According to r²SCAN on HSE06 geometries, the (V_Si–Al_Si) defect complex in diamond cubic Si (charge -1, spin 1, about D3d symmetry, nucleus: Si with 4 Si at 2.34 to 2.36 Å, 2.35 Å from the atom with the most spin, mean of 12 alike) (remark: the ground state is unsure) has a spin density integrated over the atom's Voronoi cell of 0.019 electrons.